Within transition-state theory on r2SCAN+rVV10, the reaction Si-H + HBr → Si-Br + H2 of one molecule with one Si-H bond in Si₅₂N₅₆H₁₆ model of Si-rich a-SiN:H with 13% hydrogen content (single representative site, d(Si–H) = 1.49 Å, attacked Si coordination: 2 H + 2 N, leaving H coordination: 1 Si) (remark: not checked against measurements; the glass is a bond-switching model; no tunnelling or back reaction) is found to have a log₁₀(k_0/s⁻¹) at 900 °C, with the zero-point term absorbed into the prefactor k_0 of 13.3.
Within transition-state theory on r2SCAN+rVV10, the reaction Se-Se + HF → Se-F + H-Se of one molecule with one Se-Se bond in amorphous As2Se3 (at one 2.35 Å bond picked for a low transition state, with the attacked Se bonded to 1 Se and 1 As, and the leaving Se to 1 Se and 1 As at an angle of 92° to the bond) (remark: not checked against measurements; a learned potential made the glass; other bonds change too; the highest of 2 saddles; the attacked bond doesn't fully break; a higher saddle may lie on the way; no tunnelling or back reaction) is found to have a log₁₀(k_0/s⁻¹) at 25 °C, with the zero-point term absorbed into the prefactor k_0 of 13.5, an intrinsic rate constant at 400 °C with the molecule in place at the bond (log10 of the value in s⁻¹) of -1.4, a reaction rate per bond at 400 °C in equilibrium with a gas reservoir at 1 bar (log10 of the value in s⁻¹) of -4.8, a log₁₀(k_0/s⁻¹) at 400 °C, with the zero-point term absorbed into the prefactor k_0 of 12.9, an intrinsic rate constant at 900 °C with the molecule in place at the bond (log10 of the value in s⁻¹) of 4.5 and a reaction rate per bond at 900 °C in equilibrium with a gas reservoir at 1 bar (log10 of the value in s⁻¹) of -0.1.
The reaction Si-H + H2S → Si-SH + H2 of one molecule with one Si-H bond in hydrogenated amorphous silicon, with 10% H (modelled as H12Si108) (at one 1.49 Å bond picked as typical, with the attacked Si bonded to 2 H and 2 Si, and the leaving H to 1 Si) was studied in transition-state theory on r2SCAN+rVV10 (remark: not checked against measurements; a learned potential made the glass; no tunnelling or back reaction), where its log₁₀(k_0/s⁻¹) at 25 °C, with the zero-point term absorbed into the prefactor k_0 equals 14.1, its intrinsic rate constant at 400 °C with the molecule in place at the bond (log10 of the value in s⁻¹) equals 2.3, its log₁₀(k_0/s⁻¹) at 400 °C, with the zero-point term absorbed into the prefactor k_0 equals 13.1, its intrinsic rate constant at 900 °C with the molecule in place at the bond (log10 of the value in s⁻¹) equals 6.7 and its log₁₀(k_0/s⁻¹) at 900 °C, with the zero-point term absorbed into the prefactor k_0 equals 12.9.
The reaction Si-C + HBr → Si-Br + H-C of one molecule with one Si-C bond in amorphous SiOCN with 11% H (modelled as Si40O40N18C10H14) (at one 2.03 Å bond picked for a low transition state, with the attacked Si bonded to 1 O, 1 N and 2 C, and the leaving C to 4 Si at angles of 99°, 115° and 116° to the bond) was studied in transition-state theory on r2SCAN+rVV10 (remark: not checked against measurements; the glass is a bond-switching model; the highest of 2 saddles; no tunnelling or back reaction), where its log₁₀(k_0/s⁻¹) at 25 °C, with the zero-point term absorbed into the prefactor k_0 equals 13.3, its intrinsic rate constant at 400 °C with the molecule in place at the bond (log10 of the value in s⁻¹) equals 3.2, its reaction rate per bond at 400 °C in equilibrium with a gas reservoir at 1 bar (log10 of the value in s⁻¹) equals 0.0, its log₁₀(k_0/s⁻¹) at 400 °C, with the zero-point term absorbed into the prefactor k_0 equals 12.8, its intrinsic rate constant at 900 °C with the molecule in place at the bond (log10 of the value in s⁻¹) equals 7.1 and its reaction rate per bond at 900 °C in equilibrium with a gas reservoir at 1 bar (log10 of the value in s⁻¹) equals 2.5.
Within transition-state theory on r2SCAN+rVV10, the reaction Ge-Ge + CH3OH → Ge-OCH3 + H-Ge of one molecule with one Ge-Ge bond in GeSe (amorphous) (one bond selected for low TS energy, r = 2.55 Å, CN(attacked Ge) = 1 Se + 3 Ge, CN(leaving Ge) = 3 Se + 1 Ge, angles to the bond at the leaving atom 110°, 110° and 127°) (remark: not checked against measurements; a learned potential made the glass; other bonds change too; the highest of 2 saddles; a higher saddle may lie on the way; no tunnelling or back reaction) is found to have a log₁₀(k_0/s⁻¹) at 900 °C, with the zero-point term absorbed into the prefactor k_0 of 13.5.
Within transition-state theory on r2SCAN+rVV10, the reaction Se-Se + HCl → Se-Cl + H-Se of one molecule with one Se-Se bond in GeSe₂ (amorphous) (bond length 2.35 Å at one typical site, Se under attack bonded to 1 Se and 1 Ge, leaving Se to 1 Se and 1 Ge, inclined 96° to the bond) (remark: not checked against measurements; a learned potential made the glass; other bonds change too; the highest of 2 saddles; the attacked bond doesn't fully break; no tunnelling or back reaction) is found to have a log₁₀(k_0/s⁻¹) at 25 °C, with the zero-point term absorbed into the prefactor k_0 of 13.7, an intrinsic rate constant at 400 °C with the molecule in place at the bond (log10 of the value in s⁻¹) of 1.5, a reaction rate per bond at 400 °C in equilibrium with a gas reservoir at 1 bar (log10 of the value in s⁻¹) of -3.8, a log₁₀(k_0/s⁻¹) at 400 °C, with the zero-point term absorbed into the prefactor k_0 of 13.2, an intrinsic rate constant at 900 °C with the molecule in place at the bond (log10 of the value in s⁻¹) of 6.4 and a reaction rate per bond at 900 °C in equilibrium with a gas reservoir at 1 bar (log10 of the value in s⁻¹) of 0.6.
The reaction Si-Si + HBr → Si-Br + H-Si of one molecule with one Si-Si bond in a-SiOₓ (x = 1.75, Si₄₀O₇₀ model) (at a 2.32 Å bond chosen as representative, where the Si under attack is bound to 3 O and 1 Si and the departing Si to 2 O and 2 Si, the latter's back bonds at 106°, 106° and 117° to the bond) was studied in transition-state theory on r2SCAN+rVV10 (remark: not checked against measurements; the glass is a bond-switching model; other bonds change too; no tunnelling or back reaction), where its log₁₀(k_0/s⁻¹) at 25 °C, with the zero-point term absorbed into the prefactor k_0 equals 13.1, its intrinsic rate constant at 400 °C with the molecule in place at the bond (log10 of the value in s⁻¹) equals 5.0, its reaction rate per bond at 400 °C in equilibrium with a gas reservoir at 1 bar (log10 of the value in s⁻¹) equals -16.3, its log₁₀(k_0/s⁻¹) at 400 °C, with the zero-point term absorbed into the prefactor k_0 equals 12.8, its intrinsic rate constant at 900 °C with the molecule in place at the bond (log10 of the value in s⁻¹) equals 8.2 and its reaction rate per bond at 900 °C in equilibrium with a gas reservoir at 1 bar (log10 of the value in s⁻¹) equals -7.1.
Within transition-state theory on r2SCAN+rVV10, the reaction Si-OH + HBr → Si-Br + H2O of one molecule with one Si-OH bond in amorphous SiO₂ with one OH group per six Si atoms (Si₃₆O₇₅H₆ model) (single typical site, bond length 1.61 Å, target Si coordination: 4 O, leaving O coordination: 1 H and 1 Si, angle to the bond at O: 125°) (remark: not checked against measurements; the glass is a bond-switching model; rough, as the saddle's unstable mode wasn't resolved; a higher saddle may lie on the way; no tunnelling or back reaction) is found to have a log₁₀(k_0/s⁻¹) at 25 °C, with the zero-point term absorbed into the prefactor k_0 of 10.4, an intrinsic rate constant at 400 °C with the molecule in place at the bond (log10 of the value in s⁻¹) of 0.6, a reaction rate per bond at 400 °C in equilibrium with a gas reservoir at 1 bar (log10 of the value in s⁻¹) of -4.2, a log₁₀(k_0/s⁻¹) at 400 °C, with the zero-point term absorbed into the prefactor k_0 of 11.2, an intrinsic rate constant at 900 °C with the molecule in place at the bond (log10 of the value in s⁻¹) of 5.3 and a reaction rate per bond at 900 °C in equilibrium with a gas reservoir at 1 bar (log10 of the value in s⁻¹) of -0.3.
Within transition-state theory on r2SCAN+rVV10, the reaction Ge-O + NH3 → Ge-NH2 + H-O of one molecule with one Ge-O bond in amorphous GeO2 (at one 1.76 Å bond picked for a low product, with the attacked Ge bonded to 4 O, and the leaving O to 2 Ge at an angle of 142° to the bond) (remark: not checked against measurements; a learned potential made the glass; no tunnelling or back reaction) is found to have a log₁₀(k_0/s⁻¹) at 25 °C, with the zero-point term absorbed into the prefactor k_0 of 13.6, an intrinsic rate constant at 400 °C with the molecule in place at the bond (log10 of the value in s⁻¹) of 8.7, a reaction rate per bond at 400 °C in equilibrium with a gas reservoir at 1 bar (log10 of the value in s⁻¹) of 4.7, a log₁₀(k_0/s⁻¹) at 400 °C, with the zero-point term absorbed into the prefactor k_0 of 13.1, an intrinsic rate constant at 900 °C with the molecule in place at the bond (log10 of the value in s⁻¹) of 10.4 and a reaction rate per bond at 900 °C in equilibrium with a gas reservoir at 1 bar (log10 of the value in s⁻¹) of 4.7.
Within transition-state theory on r2SCAN+rVV10, the reaction Si-O + HCl → Si-Cl + H-O of one molecule with one Si-O bond in a-SiOₓ (x = 1.5, Si₄₄O₆₆ model) (at one Si–O bond (1.66 Å) chosen for its low-lying transition state, where the attacked Si has 2 O and 2 Si neighbors and the leaving O has 2 Si neighbors and a bond angle of 145°) (remark: not checked against measurements; the glass is a bond-switching model; rough, as the saddle's unstable mode wasn't resolved; no tunnelling or back reaction) is found to have a log₁₀(k_0/s⁻¹) at 25 °C, with the zero-point term absorbed into the prefactor k_0 of 11.3, an intrinsic rate constant at 400 °C with the molecule in place at the bond (log10 of the value in s⁻¹) of 6.9, a reaction rate per bond at 400 °C in equilibrium with a gas reservoir at 1 bar (log10 of the value in s⁻¹) of 2.9, a log₁₀(k_0/s⁻¹) at 400 °C, with the zero-point term absorbed into the prefactor k_0 of 11.8, an intrinsic rate constant at 900 °C with the molecule in place at the bond (log10 of the value in s⁻¹) of 9.2 and a reaction rate per bond at 900 °C in equilibrium with a gas reservoir at 1 bar (log10 of the value in s⁻¹) of 4.1.
The reaction W-O + H2S → W-SH + H-O of one molecule with one W-O bond in WO₃ (amorphous) (representative scissile bond of 2.02 Å, attacked W center 5-fold coordinated by O, departing O 2-fold by W with a bond angle of 170°) was studied in transition-state theory on r2SCAN+rVV10 (remark: not checked against measurements; a learned potential made the glass; other bonds change too; its cells are open ones, with large voids; rough, as the saddle's unstable mode wasn't resolved; the attacked bond doesn't fully break; no tunnelling or back reaction), where its log₁₀(k_0/s⁻¹) at 25 °C, with the zero-point term absorbed into the prefactor k_0 equals 12.1, its log₁₀(k_0/s⁻¹) at 400 °C, with the zero-point term absorbed into the prefactor k_0 equals 11.8 and its log₁₀(k_0/s⁻¹) at 900 °C, with the zero-point term absorbed into the prefactor k_0 equals 11.7.
The reaction Si-O + H2 → Si-H + H-O of one molecule with one Si-O bond in amorphous SiO₂ (low density) (for one 1.63 Å Si–O bond chosen for its low-energy transition state, attacked Si coordinated by 4 O, leaving O by 2 Si, Si–O–Si angle 125°) was studied in transition-state theory on r2SCAN+rVV10 (remark: not checked against measurements; the glass is a bond-switching model; no tunnelling or back reaction), where its log₁₀(k_0/s⁻¹) at 25 °C, with the zero-point term absorbed into the prefactor k_0 equals 9.2, its intrinsic rate constant at 400 °C with the molecule in place at the bond (log10 of the value in s⁻¹) equals -6.4, its reaction rate per bond at 400 °C in equilibrium with a gas reservoir at 1 bar (log10 of the value in s⁻¹) equals -8.8, its log₁₀(k_0/s⁻¹) at 400 °C, with the zero-point term absorbed into the prefactor k_0 equals 9.2, its intrinsic rate constant at 900 °C with the molecule in place at the bond (log10 of the value in s⁻¹) equals 0.1 and its reaction rate per bond at 900 °C in equilibrium with a gas reservoir at 1 bar (log10 of the value in s⁻¹) equals -2.2.